Calculated properties

Q: What does rVV10 give for monoclinic WSnS4 [No. 10]?
A: The density of states within about 0.4 eV of the Fermi level is 0.359 states/eV per atom.

Task: estimate the r2SCAN result for monoclinic Sn2Si4C3Ge3 [No. 8] (-2.4% isotropic strain within the (010) plane).
Answer: density of states within about 0.4 eV of the Fermi level 0.087 states/eV per atom, energy relative to the unstrained cell 16.69 meV/atom and mean in-plane stress, positive in tension -6.713 GPa

Q: What does MS2 give for hexagonal antimony [No. 191] (pressure: 1 GPa)?
A: The density of states within about 0.4 eV of the Fermi level is 0.579 states/eV per atom.

Task: estimate the r2SCAN result for Fe3CoNi8 [P2/m] (+2.25% uniaxial strain along [001]).
Answer: density of states within about 0.4 eV of the Fermi level 0.567 states/eV per atom, spin polarisation near the Fermi level -48.65 % and largest spin moment on one atom 3.204 μB

Task: estimate the rSCAN result for Cr3Hf2ZrN6 [Amm2] (at 4 GPa).
Answer: density of states within about 0.4 eV of the Fermi level 0.275 states/eV per atom, spin polarisation near the Fermi level 10.69 % and largest spin moment on one atom 2.824 μB

Q: What does BLYP give for monoclinic MnFe2Ni3 [No. 12]?
A: The density of states within about 0.4 eV of the Fermi level is 0.980 states/eV per atom, the spin polarisation near the Fermi level is 3.10 % and the largest spin moment on one atom is 2.753 μB.

Q: What does r²SCAN+D3(BJ) give for Na2Ga2Se3Te [P3m1] (on the lattice of In2Ga2Se3Te)?
A: The density of states within about 0.4 eV of the Fermi level is 0.585 states/eV per atom.

Q: What does PBEsol give for hexagonal TaCr5N6 [No. 187] (+3% equibiaxial strain in (0001), other strain components zero)?
A: The density of states within about 0.4 eV of the Fermi level is 0.747 states/eV per atom.

Task: estimate the r2SCAN result for tetragonal HfZr3Au6In6 [No. 121] (-0.8% isotropic strain within the (001) plane).
Answer: density of states within about 0.4 eV of the Fermi level 0.589 states/eV per atom and mean in-plane stress, positive in tension -1.326 GPa

Task: estimate the PBE result for hexagonal TaNbN2 [No. 174].
Answer: density of states within about 0.4 eV of the Fermi level 0.124 states/eV per atom

Q: What does LDA give for Cu6AsPO8 [P23] (remark: doubtful)?
A: The density of states within about 0.4 eV of the Fermi level is 0.189 states/eV per atom.

Task: estimate the PBEsol result for monoclinic TiNbCN [No. 8] (-0.75% isotropic strain within the (001) plane).
Answer: density of states within about 0.4 eV of the Fermi level 0.336 states/eV per atom, energy relative to the unstrained cell 2.223 meV/atom and mean in-plane stress, positive in tension -4.504 GPa

Task: estimate the PBE result for trigonal TiSSe [No. 156].
Answer: density of states within about 0.4 eV of the Fermi level 0.286 states/eV per atom

Task: estimate the r²SCAN+D3(BJ) result for monoclinic Ta2MoReS8 [No. 8] (+1.2% isotropic strain within the (100) plane) (remark: doubtful).
Answer: density of states within about 0.4 eV of the Fermi level 0.226 states/eV per atom

Q: What does r2SCAN give for Co4GeSi3 [P21] (+3.6% uniaxial strain along [010])?
A: The density of states within about 0.4 eV of the Fermi level is 0.465 states/eV per atom, the energy relative to the unstrained cell is 10.15 meV/atom and the uniaxial stress, positive in tension is 7.989 GPa.

Task: estimate the PBEsol result for Ti3V2Si3 [P63/mcm] (-3% biaxial strain in the (10-10) plane, other dimensions held).
Answer: density of states within about 0.4 eV of the Fermi level 0.628 states/eV per atom, energy relative to the unstrained cell 34.35 meV/atom and mean in-plane stress, positive in tension -14.01 GPa

Q: What does PBE give for monoclinic Hf2TiNiSi8 [No. 6]?
A: The density of states within about 0.4 eV of the Fermi level is 0.276 states/eV per atom.

Q: What does vdW-DF2 give for triclinic TaNb2WO8 [No. 2] (ε_[010] = -1%, uniaxial)?
A: The density of states within about 0.4 eV of the Fermi level is 0.436 states/eV per atom.

Task: estimate the PBEsol result for ZrTi3Re8 [P3m1] (+4.5% shear strain between [11-20] and [1-100]).
Answer: density of states within about 0.4 eV of the Fermi level 1.029 states/eV per atom, energy relative to the unstrained cell 6.533 meV/atom and shear stress 2.861 GPa

Q: What does PBEsol give for orthorhombic VCoSi [No. 62] (remark: doubtful: the average over energy may be far from the value at the Fermi level itself, and can even change the other way)?
A: The density of states within about 0.4 eV of the Fermi level is 0.765 states/eV per atom.

Q: What does LDA give for monoclinic Zr4GeSb7 [No. 6] (-0.8% isotropic strain within the (001) plane)?
A: The density of states within about 0.4 eV of the Fermi level is 0.295 states/eV per atom.

Task: estimate the PBEsol result for hexagonal W3TlO9 [No. 183] (-3.6% isotropic strain within the (10-10) plane).
Answer: density of states within about 0.4 eV of the Fermi level 0.140 states/eV per atom

Task: estimate the PBE result for tetragonal Cr3AgN [No. 115].
Answer: density of states within about 0.4 eV of the Fermi level 0.754 states/eV per atom and largest spin moment on one atom 2.199 μB

Task: estimate the LDA result for orthorhombic MnFeNiO4 [No. 74].
Answer: density of states within about 0.4 eV of the Fermi level 0.477 states/eV per atom, spin polarisation near the Fermi level 32.74 % and largest spin moment on one atom 3.204 μB